First-principles data

| compound | case | theory | remark | result |
|---|---|---|---|---|
| single Ca atom on freestanding 1T-TiS₂ monolayer with two S vacancies at nearest sites on opposite faces | - | HSE06+rVV10 on r²SCAN+rVV10 geometries | the same calculation in r2SCAN+rVV10 missed its lab check; includes a lasting relaxation of the sheet; the empty opening is metastable; the highest hop lies on one face, not in the crossing | penetration transition-state energy vs. free atom -2.93 eV; energy at the through-sheet saddle point with respect to an adatom on the defect-free sheet 1.43 eV |
| 2H-aluminum nitride | defect pair of Ga incorporated on the Al sublattice and Ca incorporated on the Al sublattice, charge 0, spin 1/2, about C1 symmetry, nucleus: Al with 4 N at 1.87 to 1.90 Å, 4.51 Å from the atom with the most spin | hybrid DFT (HSE06) | rough, as it's sensitive to the k-mesh; the isotropic part lacks core polarization | ²⁷Al isotropic hyperfine coupling constant 3.11 MHz; axial part b of the aluminum-27 hyperfine interaction (A∥ = A_iso + 2b) 1.63 MHz |
| clean TiN(100) slab | B atom (in B2H5; bonded to 3 H and B, and to Ti of the surface) of the adsorbed product of the step B2H6 → H* + B2H5* (B2H6 dissociates at its B-H bond), coverage = 0.86/nm2 | PBEsol ΔSCF on r²SCAN+rVV10 geometries | its lab check passed, but had no case like this; the product may have lower forms | B 1s core-level binding energy relative to EF (calibrated against one experimental peak) 189.66 eV |
| cassiterite (stannic oxide) | Ir incorporated on the Sn sublattice, charge +2, spin 1/2, about D2h symmetry, nucleus: Sn with 6 O at 2.05 to 2.12 Å, 3.22 Å from the atom with the most spin, mean of 2 alike | DD-PBE0 on HSE06 geometries | the isotropic part lacks core polarization | isotropic ¹¹⁹Sn hyperfine coupling constant A_iso 92.1 MHz; anisotropic part (A∥ − a)/2 of the ¹¹⁹Sn hyperfine interaction -1.11 MHz |
| amorphous InGaZnO₄ surface with 6.9 OH groups per nm² | band of the antisymmetric W-F stretch of F bonded to W (mixed with the W-O stretch of OH bonded to Ga and W; the lower in wavenumber of 2 such; one mode per cell) at the reacting site after the step O-WF5* + H2O → O-WF4(OH)* + HF (earlier: WF6 binds at O-H and loses F as HF), slab model with a cell area of 1.2 nm² | r²SCAN+rVV10 | not checked against measurements; one small patch, and a learned potential made the glass; the product may have lower forms | per-cell infrared absorption intensity for light polarized normal to the surface 0.6 km/mol |
| L10 TiAl(101) / 2.9 O atoms per nm² / L10 TiAl(101) junction | layers listed bottom to top, parallel close-packed rows, the two electrodes aligned | DFT-PBEsol | the same calculation in r2SCAN missed its lab check; an idealized interface | separation energy per unit area at the weakest plane 3.28 J m⁻² |
| an O vacancy near the interface of amorphous SiO2 on β-Ga2O3(010) | 2.4 Å into the β-Ga2O3 from interface 1, at a site bonded to 4 Ga | hybrid DFT (HSE06) | one site in one model; this method missed its lab check | U_eff (q = +1) -0.77 eV |
| amorphous In-Ga-Zn oxide (In:Ga:Zn = 3:1:1) | O atom (bonded to 3 In; 3.82 Å from the defect) at interstitial H (charge +1; as a hydroxyl; nearest metals Zn at 2.4 Å, In at 2.6 Å, In at 2.7 Å, In at 2.8 Å and In at 3.4 Å) | HSE06 on r²SCAN geometries | such values missed their lab check; a learned potential made the glass | ¹⁷O C_Q 5.99 MHz |